Simulation summary

Crystal, Symmetry, System, Method, Remark, Result
LaN2, C2/c, -, HSE06, -, calculated band gap 0.00 eV
Co2GeSi, R3, "neutral Ge vacancy (site 2 of 2), 32-atom cell", LDA, "doubtful: the moment doesn't fit the electron count, so bands are partly filled on this k-mesh", net spin moment of the cell 3.836 μB; largest spin moment on one atom 0.411 μB
Pt2Sn2TaSe10, "P-3m1, trigonal", "neutral interstitial fluorine atom (F(i)), 45-atom simulation cell", rev-vdW-DF2, -, density of states within about 0.4 eV of the Fermi level 0.188 states/eV per atom
Al, Fm-3m, "(001) surface, 10.0 Å film", r2SCAN, -, density of states within about 0.2 eV of the Fermi level 0.409 states/eV per atom
InSc3O, "Pm-3m, cubic", -, OFR2, -, density of states within about 0.4 eV of the Fermi level 0.723 states/eV per atom
PdPtHfMg, "F-43m, cubic", "neutral platinum-on-hafnium antisite defect (Pt(Hf)), relative to the pure elements, supercell of 32 atoms", HSE06, doubtful: it includes the strain energy of another functional's geometry, defect formation energy 1.16 eV
AuAgIn4, P4/mmm, "Pt substituting for Ag, 1 in 4", HSE12, -, density of states within about 0.4 eV of the Fermi level 0.282 states/eV per atom
In3RhIr2Mg3, "P-62m, hexagonal", "neutral vacant indium site (Va(In)), 27-atom simulation cell", r2SCAN, -, mean outward shift of the defect site's first shell of neighbours -0.065 Å; largest shift of a host atom 0.228 Å
GaBiO3, "Pmc21, orthorhombic", -, HISS, -, calculated band gap 4.20 eV
Pd5Se2, P-1, -, HISS, -, density of states within about 0.4 eV of the Fermi level 0.374 states/eV per atom
Pd2PtSrAs, "C2/m, monoclinic", "barium at the strontium position (Ba(Sr)), site fraction 1/6", r2SCAN+SOC, -, density of states within about 0.4 eV of the Fermi level 0.450 states/eV per atom
CsCl-type LaTl, Pm-3m, "(110) surface, 11.1 Å film", PBEsol, -, density of states within about 0.2 eV of the Fermi level 0.949 states/eV per atom